First-principles data

DFT (r2SCAN) run on Y2GaAlN4 in C2/m, uniaxially strained by -1% along [010] finished: harmonic mean of the directional hole effective masses = 0.556 m₀, energy relative to the unstrained structure = 0.594 meV/atom, σ (uniaxial, tension positive) = -1.511 GPa
DFT (LDA) run on Ba4Sb2S in I4/mmm finished: harmonic mean of the directional hole effective masses = 0.517 m₀
DFT (PBEsol) run on MgSc2Se4 in I-4 finished: harmonic mean of the directional hole effective masses = 2.839 m₀, GH = 7.76 GPa, Hill Young's modulus EH = 20.86 GPa, elastic stiffness constant C11 = 26.99 GPa, elastic stiffness constant C12 = 19.55 GPa
DFT (r2SCAN) run on Ge3AsO4F3 in R3, at a pressure of 2 GPa finished: harmonic mean of the directional hole effective masses = 3.764 m₀